Task: estimate the PBEsol result for Li substituting for Pd (site 6 of 7) in Pd13B2 (space group P-1) (1 in 26).
Answer: substitution energy -0.59 eV